{"compound": "wurtzite AlN", "space_group": "P63mc", "system": "interstitial H next to interstitial N, in its lowest form at each charge", "method": "DD-r2SCAN", "remark": "not checked against measurements", "lowest principal value of the elastic dipole (positive if it expands the crystal) (charge 0) [eV]": 10.6, "middle principal value of the elastic dipole (positive if it expands the crystal) (charge 0) [eV]": 16.6, "highest principal value of the elastic dipole (positive if it expands the crystal) (charge 0) [eV]": 20.2}
{"compound": "two-atom system of uncharged Li and Au in free space", "system": "state: lowest found, energy reference: free atoms", "method": "scalar-relativistic LDA", "remark": "not checked against measurements", "interaction energy (1.5 Å apart) [eV]": 0.586, "interaction energy (1.6 Å apart) [eV]": -0.926, "interaction energy (1.8 Å apart) [eV]": -2.639}
{"compound": "2H-MoS2", "system": "Ru incorporated on the Mo sublattice", "method": "G0W0@r2SCAN + r2SCAN+rVV10 relaxation energies", "remark": "less sure for a partly filled d or f shell; a lower state may be missing; not converged with the cell's size; not checked against measurements", "transition level above valence band (0/-1) [eV]": 1.23}
{"compound": "rhodium silicide RhSi", "space_group": "Pnma", "system": "off-stoichiometric, +0.2 at.% Si", "method": "r2SCAN + transition-state theory with r2SCAN vibrations", "remark": "this method missed its lab check on diffusion in compounds; a lower path may exist", "Arrhenius activation energy at 300 °C of the net-transport (not tracer) diffusivity of Rh (along a) [eV]": 3.03, "log10 of the net-transport (not tracer) diffusivity of Rh in cm²/s at 100 °C (along a)": -44.7, "log10 of the net-transport (not tracer) diffusivity of Rh in cm²/s at 300 °C (along a)": -30.8, "log10 of the net-transport (not tracer) diffusivity of Rh in cm²/s at 400 °C (along a)": -26.7, "prefactor of the net-transport (not tracer) diffusivity of Rh (along a) [cm²/s]": 7e-05, "activation volume of the net-transport (not tracer) diffusivity of Rh (along a) [atomic volumes]": 1.15}
{"compound": "structurally amorphous Al2Sc", "system": "melt-and-quench method", "method": "LDA on PBEsol geometries", "remark": "a learned potential made the glass", "density of states at the Fermi level [states/(eV atom)]": 0.67, "energy above the Fd-3m crystal [eV/atom]": 0.206}
{"compound": "hydrogen loss from adsorbed CH3CH(CH)NCHCH (CH3CH(CH)NCHCH* → CH3C(CH)NCHCH* + H*) on the Ni/Si-terminated NiSi(010) slab with bulk axes b < a < c", "method": "optB88-vdW//rev-vdW-DF2", "remark": "the same calculation in rev-vdW-DF2 missed its lab check", "activation barrier from the adsorbed reactant [eV]": 0.91}
{"compound": "a-Al2O3 with an areal fluorine density of 7.2×10¹⁴ cm⁻²", "system": "reaction AlI* + F* + SiI4(g) → AlI2* + SiFI3(g) at a top Al atom (originally bonded to 2 O and 2 F), 1.11 nm² surface cell", "method": "RPBE//r2SCAN+rVV10", "remark": "not checked against measurements; a state may be metastable; one patch of a glass that a learned potential made; the surface is metastable, as it has a lower form", "reaction energy of the ligand's uptake [eV]": -0.02}
{"compound": "reactant-side complex (gas-phase ligand exchange, SnCl4 + Al(C2H5)3 → Sn(C2H5)Cl3 + Al(C2H5)2Cl)", "system": "S = 0", "method": "ωB97X-D3(BJ)", "Al-Cl distance (bond that the reaction forms) [Å]": 2.68, "Al-Cl Mayer bond order (bond that the reaction forms)": 0.22}